Calculated properties

PtSeS (P3m1)
functional: MN12-SX
theoretical energy gap: 0.8 eV

ordered Ga0.2Al0.8N (Imm2), +0.5% [100] uniaxial strain
functional: SG4
theoretical energy gap: 3.0 eV

ordered InSe0.5S0.5 (Cm), +2% [010] uniaxial strain
functional: HSE06+D3(BJ)
theoretical energy gap: 1.8 eV

Pb2TeI2 (R-3m)
functional: DFT-LDA
theoretical energy gap: 1.2 eV

SrCaIr4Ge4 (Cmmm)
functional: r2SCAN+SOC
theoretical energy gap: 0.0 eV

ordered Cs0.5Li0.5I (P4/nmm)
functional: GW (G₀W₀@r2SCAN)
theoretical energy gap: 5.7 eV

CdBi2PbO6 (R3)
functional: r2SCAN+rVV10
theoretical energy gap: 2.2 eV

In3BP3Sb (P3m1)
functional: HSE06 hybrid DFT
theoretical energy gap: 0.0 eV

Pd2In3 (P-3m1), -1.2% [0001] uniaxial strain
functional: r2SCAN+SOC
theoretical energy gap: 0.0 eV

La2RuZn3 (R-3m)
functional: HSE06 hybrid DFT
theoretical energy gap: 0.0 eV

VFeCoGa (F-43m)
functional: SCAN
theoretical energy gap: 0.0 eV

Fe2NiZnC (P4/mmm)
functional: HSE06 hybrid DFT
theoretical energy gap: 0.0 eV